First-principles data

tetragonal NiFe2Ru [#123], in the unit cell of RuFe2Pt
functional: GGA-PBEsol
calculated energy gap: 0.00 eV